Computed values

Compound & Space group & Case & Method & Remark & Nb 3d core-level shift with respect to Nb_Hf in the +1 charge state [eV] & Initial-state component of the Nb 3d XPS chemical shift, referenced to niobium substituting for hafnium in the +1 charge state [eV] & Final-state relaxation contribution to the Nb 3d BE shift (reference: Nb on the Hf sublattice at charge +1) [eV] \\
\hline
monoclinic hafnium(IV) oxide & P2$_1$/c, monoclinic & substitutional Nb on the Hf site adjacent to substitutional Y on the Hf site (NbHf–YHf), charge 0, atom: Nb with 7 O at 1.89 to 2.25 Å, part of the defect & r2SCAN ΔSCF & such values missed their lab check, which had only other elements & -0.29 & -0.33 & 0.04 \\